{"formula": "AtBa₂NaO₆", "sg": "Fm-3m", "xc": "HSE06", "Voigt–Reuss–Hill shear modulus [GPa]": 47.67, "VRH Young's modulus [GPa]": 118.5, "C11 [GPa]": 144.9, "C12 [GPa]": 42.52, "C44 [GPa]": 45.45, "Poisson's ratio νH in the Hill approximation": 0.242}
{"formula": "Al₁₀Co₂NiTi", "sg": "I4/mmm", "xc": "MACE-MPA-0 (machine-learned potential)", "Voigt–Reuss–Hill shear modulus [GPa]": 55.66, "VRH Young's modulus [GPa]": 143.6, "highest Γ-point phonon frequency of the simulation cell [cm-1]": 365.2, "Poisson's ratio νH in the Hill approximation": 0.290, "longitudinal sound velocity vl (polycrystalline) [km/s]": 6.917, "transverse acoustic velocity vT in polycrystalline form [km/s]": 3.761}
{"formula": "BaCaMo₂O₈", "sg": "I-4", "xc": "PET-OMAD-S (machine-learned potential)", "Voigt–Reuss–Hill shear modulus [GPa]": 28.70, "VRH Young's modulus [GPa]": 75.54, "highest Γ-point phonon frequency of the simulation cell [cm-1]": 878.0, "mixing enthalpy with respect to I41/a BaMoO₄ and I41/a CaMoO₄ [meV per atom]": 30.63, "Poisson's ratio νH in the Hill approximation": 0.316, "longitudinal sound velocity vl (polycrystalline) [km/s]": 4.761}
{"formula": "PbSSe₂Sn₂", "sg": "Fmmm", "xc": "MACE-MPA-0 (machine-learned potential)", "Voigt–Reuss–Hill shear modulus [GPa]": 19.76, "VRH Young's modulus [GPa]": 52.11, "C11 [GPa]": 75.06, "C12 [GPa]": 50.75, "C13 [GPa]": 17.44, "C33 [GPa]": 109.2}
{"formula": "Ir₃S₂Te₄", "sg": "C2/m", "xc": "SevenNet-l3i5 (machine-learned potential)", "Voigt–Reuss–Hill shear modulus [GPa]": 23.01, "VRH Young's modulus [GPa]": 61.59, "highest Γ-point phonon frequency of the simulation cell [cm-1]": 335.8, "Poisson's ratio νH in the Hill approximation": 0.338, "longitudinal sound velocity vl (polycrystalline) [km/s]": 3.150, "transverse acoustic velocity vT in polycrystalline form [km/s]": 1.557}
{"formula": "Bi₂SSe₂", "sg": "Cm", "xc": "PET-OMat-S+D3(BJ) (machine-learned potential)", "Voigt–Reuss–Hill shear modulus [GPa]": 18.01, "VRH Young's modulus [GPa]": 46.10, "Poisson's ratio νH in the Hill approximation": 0.280}
{"formula": "Ca₃N₃Ta", "sg": "Cmcm", "xc": "PBEsol", "Voigt–Reuss–Hill shear modulus [GPa]": 47.28, "VRH Young's modulus [GPa]": 120.0, "Poisson's ratio νH in the Hill approximation": 0.269, "longitudinal sound velocity vl (polycrystalline) [km/s]": 5.540, "transverse acoustic velocity vT in polycrystalline form [km/s]": 3.114}
{"formula": "CdPbSn₂Te₄", "sg": "Pmmm", "xc": "r²SCAN", "Voigt–Reuss–Hill shear modulus [GPa]": 24.48, "VRH Young's modulus [GPa]": 62.26, "Poisson's ratio νH in the Hill approximation": 0.272, "longitudinal sound velocity vl (polycrystalline) [km/s]": 3.351, "transverse acoustic velocity vT in polycrystalline form [km/s]": 1.875, "Debye characteristic temperature from elastic data [K]": 196.1}
{"formula": "AgInY₄", "sg": "P4/mmm", "xc": "PET-OMat-S (machine-learned potential)", "Voigt–Reuss–Hill shear modulus [GPa]": 25.27, "VRH Young's modulus [GPa]": 64.60, "C11 [GPa]": 72.08, "C12 [GPa]": 30.28, "C13 [GPa]": 41.56, "C33 [GPa]": 66.21}
{"formula": "BaLi₄O₄Sr", "sg": "C2/m", "xc": "LDA", "Voigt–Reuss–Hill shear modulus [GPa]": 31.08, "VRH Young's modulus [GPa]": 81.74, "Poisson's ratio νH in the Hill approximation": 0.315, "longitudinal sound velocity vl (polycrystalline) [km/s]": 5.223, "transverse acoustic velocity vT in polycrystalline form [km/s]": 2.714, "Debye characteristic temperature from elastic data [K]": 390.0}
{"formula": "CoFeNi₂", "sg": "Pm", "xc": "MACE-MPA-0 (machine-learned potential)", "remark": "doubtful: it relaxed to a cell whose proportions differ from the given one's by over 8%", "Voigt–Reuss–Hill shear modulus [GPa]": 86.28, "VRH Young's modulus [GPa]": 224.1, "highest Γ-point phonon frequency of the simulation cell [cm-1]": 247.8, "Poisson's ratio νH in the Hill approximation": 0.299, "longitudinal sound velocity vl (polycrystalline) [km/s]": 5.914, "transverse acoustic velocity vT in polycrystalline form [km/s]": 3.169}
{"formula": "CaLa2CBi", "sg": "P4/mmm", "xc": "PET-OMat-S (machine-learned potential)", "Voigt–Reuss–Hill shear modulus [GPa]": 36.66, "VRH Young's modulus [GPa]": 89.05, "C11 [GPa]": 111.5, "C12 [GPa]": 22.15, "C13 [GPa]": 25.13, "C33 [GPa]": 100.4}
{"formula": "NbP₂Ta", "sg": "Pc", "xc": "PBEsol", "Voigt–Reuss–Hill shear modulus [GPa]": 123.1, "VRH Young's modulus [GPa]": 309.3, "Poisson's ratio νH in the Hill approximation": 0.257, "longitudinal sound velocity vl (polycrystalline) [km/s]": 6.465, "transverse acoustic velocity vT in polycrystalline form [km/s]": 3.700, "Debye characteristic temperature from elastic data [K]": 490.8}
{"formula": "Sr4ZnCdO6", "sg": "C2/m", "xc": "PBEsol", "Voigt–Reuss–Hill shear modulus [GPa]": 46.35, "VRH Young's modulus [GPa]": 119.7, "highest Γ-point phonon frequency of the simulation cell [cm-1]": 606.5, "Poisson's ratio νH in the Hill approximation": 0.291, "longitudinal sound velocity vl (polycrystalline) [km/s]": 5.292, "transverse acoustic velocity vT in polycrystalline form [km/s]": 2.871}
{"formula": "Cl₂Se₂Th", "sg": "C2/m", "xc": "PET-MAD-S 1.6+D3(BJ) (machine-learned potential)", "Voigt–Reuss–Hill shear modulus [GPa]": 9.65, "VRH Young's modulus [GPa]": 24.62, "Poisson's ratio νH in the Hill approximation": 0.276}
{"formula": "CaGaBSnO6", "sg": "R3", "xc": "PBEsol", "Voigt–Reuss–Hill shear modulus [GPa]": 46.59, "VRH Young's modulus [GPa]": 122.1, "highest Γ-point phonon frequency of the simulation cell [cm-1]": 1111, "Poisson's ratio νH in the Hill approximation": 0.310, "longitudinal sound velocity vl (polycrystalline) [km/s]": 6.041, "transverse acoustic velocity vT in polycrystalline form [km/s]": 3.170}
{"formula": "Be2Zn2TeS3", "sg": "Cm", "xc": "PET-OMat-S (machine-learned potential)", "Voigt–Reuss–Hill shear modulus [GPa]": 35.43, "VRH Young's modulus [GPa]": 89.96, "highest Γ-point phonon frequency of the simulation cell [cm-1]": 515.2, "mixing enthalpy with respect to R3m BeZnTe₂ and R3m BeZnS₂ [meV per atom]": 103.7, "Poisson's ratio νH in the Hill approximation": 0.270, "longitudinal sound velocity vl (polycrystalline) [km/s]": 5.303}
{"formula": "SnGe2SiSeS7", "sg": "P1", "xc": "PET-OMat-S (machine-learned potential)", "Voigt–Reuss–Hill shear modulus [GPa]": 11.16, "VRH Young's modulus [GPa]": 27.32, "highest Γ-point phonon frequency of the simulation cell [cm-1]": 519.3, "mixing enthalpy with respect to P2 SnGe₂SiSe₈ and P2 SnGe₂SiS₈ [meV per atom]": 6.542, "Poisson's ratio νH in the Hill approximation": 0.224, "longitudinal sound velocity vl (polycrystalline) [km/s]": 3.199}
{"formula": "Co₅Ir₂", "sg": "R-3m", "xc": "MACE-MPA-0 (machine-learned potential)", "Voigt–Reuss–Hill shear modulus [GPa]": 128.5, "VRH Young's modulus [GPa]": 328.3, "C11 [GPa]": 473.2, "C12 [GPa]": 171.2, "C13 [GPa]": 125.4, "C33 [GPa]": 425.5}
{"formula": "O₂Sn", "sg": "Fd-3m", "xc": "PBEsol", "Voigt–Reuss–Hill shear modulus [GPa]": 54.43, "VRH Young's modulus [GPa]": 135.6, "C11 [GPa]": 137.6, "C12 [GPa]": 64.28, "C44 [GPa]": 70.95, "Poisson's ratio νH in the Hill approximation": 0.245, "measured": "O2Sn (P42/mnm): shear modulus = 101.7 GPa, Young's modulus = 236 GPa (298 K), Poisson's ratio = 0.291 (polycrystal, 293 K)"}
{"formula": "Cd₄Hg₂Se₅Te", "sg": "Cm", "xc": "PET-MAD-S 1.6 (machine-learned potential)", "Voigt–Reuss–Hill shear modulus [GPa]": 13.09, "VRH Young's modulus [GPa]": 35.82, "highest Γ-point phonon frequency of the simulation cell [cm-1]": 182.7, "Poisson's ratio νH in the Hill approximation": 0.368, "longitudinal sound velocity vl (polycrystalline) [km/s]": 3.151, "transverse acoustic velocity vT in polycrystalline form [km/s]": 1.440}
{"formula": "Cs2TlVSe4", "sg": "I-42m", "xc": "PBEsol", "Voigt–Reuss–Hill shear modulus [GPa]": 4.36, "VRH Young's modulus [GPa]": 12.07, "C11 [GPa]": 37.03, "C12 [GPa]": 5.79, "C13 [GPa]": 4.23}
{"formula": "ScSe₃Si", "sg": "R-3", "xc": "MACE-MPA-0+D3(BJ) (machine-learned potential)", "Voigt–Reuss–Hill shear modulus [GPa]": 23.90, "VRH Young's modulus [GPa]": 58.33, "C11 [GPa]": 104.8, "C12 [GPa]": 26.39, "C13 [GPa]": 13.13, "C33 [GPa]": 38.57}
{"formula": "Ga₂NNi₆", "sg": "Fm-3m", "xc": "MACE-MPA-0 (machine-learned potential)", "Voigt–Reuss–Hill shear modulus [GPa]": 47.98, "VRH Young's modulus [GPa]": 131.3, "C11 [GPa]": 196.0, "C12 [GPa]": 150.3, "C44 [GPa]": 78.52, "highest Γ-point phonon frequency of the simulation cell [cm-1]": 567.8}